First-principles data

monoclinic Pb3 Se2 Sn1 Te2 (#8) | LDA (remark: doubtful: it includes the strain energy of another functional's geometry) | formation energy -0.42 eV/atom
orthorhombic Ge1 N2 Sn1 Ti6 (#38), (1,1) superlattice | GGA-PBEsol | formation energy -1.19 eV/atom
monoclinic Ca2 Mg2 N6 Nb1 Ta1 (#5), (1,1) superlattice | r²SCAN | formation energy -1.32 eV/atom
hexagonal Ag2 Al1 Ga1 O4 (#187), (2,2) superlattice | MACE-MPA-0 (machine-learned potential) | formation energy -1.73 eV/atom
rhombohedral Cd1 Se6 Zn5 (#146) | r²SCAN | formation energy -0.82 eV/atom
orthorhombic Mo1 Pt4 W1 (#47), (1,1) superlattice | r²SCAN | formation energy -0.37 eV/atom
hexagonal Ge1 Ir2 Sn1 (#187), (1,1) superlattice | WC | formation energy -0.22 eV/atom
rhombohedral Br1 Cl2 Rb1 (#166) | HSE | formation energy -1.08 eV/atom; vs measured: Br1 Cl2 Rb1 (phase not stated): formation enthalpy = -116.2 kcal/mol (298 K)
monoclinic C3 Zn2 (#12) | revTPSS (remark: doubtful: it includes the strain energy of another functional's geometry) | formation energy 0.61 eV/atom
monoclinic Ir2 W1 (#12) | r2SCAN+D3(BJ) | formation energy -0.22 eV/atom
hexagonal B1 C1 Li1 (#194) | r²SCAN | formation energy -0.51 eV/atom
W6SnPb (Pm-3), 1 + 1 superlattice | AM05 | formation energy 0.55 eV/atom
orthorhombic RuB2 | MACE-MPA-0 (machine-learned potential) | formation energy -0.31 eV/atom
monoclinic As2 Ta1 (#12) | LDA (remark: doubtful: it includes the strain energy of another functional's geometry) | formation energy -0.51 eV/atom
hexagonal Li1 O2 Ta1 (#194) | RPA@r2SCAN | formation energy -2.57 eV/atom
rhombohedral Hf1 O3 Zn1 (#161) | GGA-PBEsol | formation energy -2.64 eV/atom
orthorhombic Ca1 H2 Li4 P2 Pb1 (#38), (1,1) superlattice | r2SCAN-L (remark: doubtful: it includes the strain energy of another functional's geometry) | formation energy -0.58 eV/atom
Zn2C (Fm-3m) | HSE | formation energy 0.66 eV/atom
cubic Hf1 Hg1 Ni4 (#216) | RPA@r2SCAN | formation energy -0.30 eV/atom
tetragonal Fe1 Hf4 Ir2 Mn1 (#123), (1,1) superlattice | SCAN+rVV10 (remark: doubtful: it includes the strain energy of another functional's geometry) | formation energy -0.78 eV/atom
trigonal C1 Cr1 Sn1 V1 (#164) | GGA-PBEsol | formation energy -0.22 eV/atom
tetragonal Al1 Ni2 (#140) | GGA-PBEsol | formation energy -0.20 eV/atom
Sc4BC (Imma), 1 + 1 superlattice | PET-MAD-S 1.6 (machine-learned potential) | formation energy -0.36 eV/atom
SnPbSb2O4Cl2 (Amm2) | LAK | formation energy -1.56 eV/atom
orthorhombic Ag1 Mg1 Sc2 (#63) | rMS-RPBEl (remark: doubtful: it includes the strain energy of another functional's geometry) | formation energy -0.19 eV/atom
HfAuGeSi (P4/nmm) | r²SCAN | formation energy -0.31 eV/atom
hexagonal Ag1 Au6 In1 (#187) | LDA (remark: doubtful: it includes the strain energy of another functional's geometry) | formation energy -0.09 eV/atom
Ti2Pd2SiGe (Pmc21), 4 + 4 superlattice | GGA-PBEsol | formation energy -0.86 eV/atom
hexagonal B1 C1 Ni4 (#187), (1,1) superlattice | RPA@r2SCAN | formation energy 0.18 eV/atom
tetragonal Ga1 Ni1 Pd1 Si1 Sr1 (#129), (1,1) superlattice | r²SCAN | formation energy -0.65 eV/atom
orthorhombic Al1 Co1 Pt1 Ta1 (#51) | GGA-PBEsol | formation energy -0.45 eV/atom
monoclinic Ag2 Al3 Cu1 Mo1 W1 (#6), (2,2) superlattice | GGA-PBEsol | formation energy 0.17 eV/atom